{"compound": "strontium chromium platinum arsenide Sr2CrPt3As4", "space_group": "P-4m2", "method": "DFT-r2SCAN", "bulk modulus K [GPa]": 101}
{"compound": "Hf2ZrPt intermetallic", "space_group": "P4/mmm", "method": "DFT-r2SCAN", "volume per atom [Å^3/atom]": 20}
{"compound": "As1 Sb3 Te4 Y8", "space_group": "R-3m", "method": "r2SCAN+rVV10", "As quadrupolar coupling constant CQ (absolute value) [MHz]": 8.92, "highest nuclear quadrupole resonance frequency of arsenic [MHz]": 4.46}
{"compound": "ScHfZrCu intermetallic", "space_group": "P4mm", "method": "DFT-r2SCAN", "DOS at EF [per eV per atom]": 1.00}
{"compound": "K5NaO2Br2", "space_group": "Amm2", "method": "r2SCAN+rVV10", "⟨V_Bader⟩(K) [Å^3]": 21.6, "⟨V_Bader⟩(Na) [Å^3]": 11.6, "⟨V_Bader⟩(O) [Å^3]": 22.0, "⟨V_Bader⟩(Br) [Å^3]": 46.9}
{"compound": "vanadium ruthenium boride VRuB2", "space_group": "Pmc2_1", "method": "DFT-r2SCAN", "V 3d partial density of states at the Fermi level per eV per V atom": 1.43, "Ru 4d partial density of states at the Fermi level per eV per Ru atom": 0.93, "B 2p partial density of states at the Fermi level per eV per B atom": 0.12}
{"compound": "Cl1 Te2 Tl5", "space_group": "I4/mcm", "method": "r2SCAN+rVV10", "volume per atom [Å^3/atom]": 32}
{"compound": "Ta3V3Pt2 intermetallic", "space_group": "R32", "method": "DFT-r2SCAN", "⟨V_Bader⟩(Ta) [Å^3]": 15.4, "⟨V_Bader⟩(V) [Å^3]": 11.0, "⟨V_Bader⟩(Pt) [Å^3]": 22.8}